Computed values

antipolar orthorhombic (Pbca) HfO2 with Ti on 6.25% of the cation sites, clamped to the polar phase's (001) plane at -1% biaxial strain, in its own lowest orientation, one quasi-random Hf30Ti2O64 cell; r2SCAN (remark: not checked against measurements); shortest pseudocubic lattice parameter 4.961 Å; intermediate axis length of the pseudocubic unit cell 5.065 Å; pseudocubic long-axis length 5.190 Å
gas-phase dissociative ionization e⁻ + ZrCl3(SMe) → ZrCl2(SMe) + Cl⁺ + 2 e⁻; r²SCAN-D4//ωB97X-D3(BJ) (remark: not checked against measurements); thermochemical threshold at 0 K 18.07 eV
SrRuO$_3$/t-PbTiO$_3$ (P4mm)/SrRuO$_3$ (001) junction with SrO-terminated electrodes at zero bias (short circuit), 17 cation planes thick, ending in TiO2, at -2% biaxial strain, cubic perovskite SrRuO3 strained to fit the film, abrupt single-domain model; r²SCAN+rVV10 (remark: not checked against measurements; sensitive to spin; carriers spilled into the film in r2SCAN+rVV10, so barriers and fields reflect a pinned band edge, not the interface); electric flux density D at mid-thickness of the film 71.4 μC/cm²
indium gallium zinc oxide (space group R3m), substitutional rhodium impurity at the indium site; DD-RSH-CAM (remark: a further charge may be stable); lower end of the stable charge-state range 0.00 e
O-site N dopant in amorphous InGaZnO (In/Ga/Zn = 2/2/1), at an O site originally bonded to Ga at 1.83 Å, Ga at 1.99 Å, In at 2.14 Å, Fermi level at the conduction band minimum, against ½N2 and ½O2; DD-PBE0 (remark: a learned potential made the glass; not checked against measurements, and a related check on crystals missed; one site in one model); energy of formation for charge state +1 6.27 eV; energy of formation for charge state -1 3.54 eV
α-alumina (space group R$\bar{3}$c), substitutional hydrogen impurity at the oxygen site, with the pure elements as reservoirs; HSE06 (remark: not checked against measurements); defect formation energy at mid-gap 5.44 eV; stable charge state q at midgap E$_F$ 1 e; E$_{form}$ at the VBM (q = +1) 1.38 eV; E$_{form}$ at the VBM (q = -1) 15.35 eV
(111)-oriented germanium in which every top surface atom carries one H atom, etch step (*Ge)3GeH + H2O(g) → (*Ge)3Ge(OH) + H2(g) (H2O replacing H), 1.25 nm² cell; transition-state theory on r²SCAN+rVV10 (remark: this method missed its lab check on barriers); common logarithm of the rate in s⁻¹ per empty site for crossing the barrier from the gas at 1 Torr and 25 °C -22.8; common logarithm of the rate in s⁻¹ per empty site for crossing the barrier from the gas at 1 Torr and 250 °C -11.8; common logarithm of the rate in s⁻¹ per empty site for crossing the barrier from the gas at 1 Torr and 600 °C -5.8; log10 of the forward rate constant (s⁻¹) at 25 °C, starting from the adsorbed reactant -16.6
baddeleyite (zirconia), substitutional platinum impurity at the zirconium site, charge -2, atom: O with 1 Pt at 2.05 Å and 3 Zr at 2.15 to 2.23 Å, 2.1 Å from the defect; HSE06 ΔSCF on r²SCAN geometries (remark: such values missed their lab check); ΔE$_B$(O 1s) relative to the same site in the perfect lattice 0.07 eV; O 1s core-level binding energy shift relative to the average over O sites in the perfect crystal 0.32 eV
Ta$_3$Br$_7$ (space group Cmce); r²SCAN+rVV10//rev-vdW-DF2 (remark: not checked against measurements); ΔE$_f$ (from solid Ta and Br₂ gas) -1.2 eV atom⁻¹
elementary step CH$_3$CH$_2$CH$_2$CH* + * → CH$_3$CH$_2$CH$_2$C* + H* on Ru(10$\bar{1}$1); harmonic transition-state theory on rev-vdW-DF2 (remark: this method missed its lab check on barriers); log₁₀ of the forward rate constant k$_f$ (s⁻¹) at 200 °C 12.2; log₁₀ of the forward rate constant k$_f$ (s⁻¹) at 300 °C 12.4; log₁₀ of the forward rate constant k$_f$ (s⁻¹) at 400 °C 12.5; 300 °C reverse rate constant per site at unit coverages, log10(k/s⁻¹) 3.4
one Cu atom on suspended single-layer 1H-WS$_2$ with one O substituting for S on the upper side, at the transition state for passing through; r²SCAN+rVV10; height above the mid-plane of the sheet -0.09 Å; net Bader charge of Cu 0.25 e; Hirshfeld magnetic moment of Cu 0.06 μ_B; total spin magnetic moment 1 μ_B; shortest Cu-S distance 2.19 Å; shortest Cu-W distance 2.34 Å
gaseous ZnHCl, name: chlorohydridozinc; ωB97X-D3(BJ); Zn partial atomic charge (Hirshfeld) 0.45 e; H partial atomic charge (Hirshfeld) -0.14 e; Cl partial atomic charge (Hirshfeld) -0.32 e
clean GaN(0001)-(2×2) with Ga adatoms, neutral As atom on N's site, 1.05 nm² cell; rev-vdW-DF2//r²SCAN+rVV10 (remark: r2SCAN+rVV10 missed its lab check; includes a rearrangement of the surface); E$_{seg}$(6→4), negative = favourable -0.50 eV
SiF$_4$ on an a-Si$_3$N$_4$ slab with 4.3 NH$_2$ and 4.3 NH per nm², coverage 0.86 per nm², intact; ωB97M-V//r²SCAN+rVV10 (remark: not checked against measurements; one small patch, and a learned potential made the glass; the surface is metastable, as it has a lower form; at best metastable, as a reacted form is lower in r2SCAN+rVV10); energy of adsorption, negative when adsorption is favorable -0.93 eV
the gas-phase ion-pair formation e⁻ + GeMe(OMe)2 → GeMe(OMe)⁺ + OCH3⁻ + e⁻; B2GP-PLYP-D3(BJ)//ωB97X-D3(BJ) (remark: not checked against measurements); thermochemical threshold at 0 K 8.86 eV
molybdenum disilicide (space group I4/mmm), substrate-free layer, 1.81 nm thick, parallel to the (110) plane, 8 atomic layers, with 5.6 H atoms/nm² adsorbed in an ordered layer on the top face, 300 K, current along [1-10]; RPBE on rescaled r²SCAN geometries (remark: not checked against measurements); ballistic conductance per unit width at E − E$_F$ = -0.2 eV 8.06 G₀/nm; ballistic conductance per unit width at E − E$_F$ = -0.1 eV 5.80 G₀/nm; ballistic conductance per unit width at E − E$_F$ = +0.1 eV 6.82 G₀/nm; ballistic conductance per unit width at E − E$_F$ = +0.2 eV 7.65 G₀/nm